Calculated properties

We ran SevenNet-l3i5 (machine-learned potential) on Mg4CdS4Te in I4/m and found that its formation energy is -1.09 eV/atom.